| Compound | Space group | System | measured | Theory | Remark | Surface energy [J/m2] |
|---|---|---|---|---|---|---|
| (001) MoPt2-type VPt2 surface | Immm | film thickness 16.8 Å | - | DFT-PBEsol | - | 2.64 |
| (001) CoPtNi surface | P2/m | film thickness 12.8 Å | - | vdW-DF-cx | doubtful: it includes the strain energy of another functional's geometry | 2.17 |
| Cd5SSe4 | R3m | (11-20) surface, 8.7 Å film | - | RPBE | doubtful: it includes the strain energy of another functional's geometry | 0.22 |
| (11-20) NiAs-type AuSn surface | - | film thickness 6.5 Å | - | LDA (VWN) | doubtful: it includes the strain energy of another functional's geometry | 0.92 |
| Pd4S | P-421c | (100) surface, 7.7 Å film | - | DFT-r2SCAN | doubtful: it includes the strain energy of another functional's geometry | 1.36 |
| (010) WMoSi4 surface | Cmmm | film thickness 11.8 Å | - | PET-MAD-S 1.6 (machine-learned potential) | - | 2.11 |
| (11-20) SnGeSeTe surface | R3m | film thickness 8.5 Å | - | optB88-vdW | doubtful: it includes the strain energy of another functional's geometry | 0.39 |
| (100) Hf2Zr3N5 surface | C2/m | film thickness 13.9 Å | - | r2SCAN+SOC | doubtful: it includes the strain energy of another functional's geometry | 2.65 |
| TiO2-II | Pbcn | (001) surface, 9.8 Å film | TiO2 (rutile, P42/mnm): mean surface energy = 2.2 J/m² (calorimetry) | DFT-PBEsol | - | 1.17 |
| SrSnN2 | P4/nmm | (100) surface, 6.0 Å film | - | DFT-PBE | - | 0.86 |
| (010) ZrTi2N3 surface | Immm | film thickness 8.8 Å | - | DFT (LDA) | doubtful: it includes the strain energy of another functional's geometry | 1.77 |
| Te5Se | P2 | (100) surface, 17.4 Å film | - | PBEsol+D3(BJ) | doubtful: it includes the strain energy of another functional's geometry | 0.88 |